CoBi2GeO6 [R3] by r²SCAN (remark: doubtful: it includes the strain energy of another functional's geometry) → formation energy -1.41 eV atom⁻¹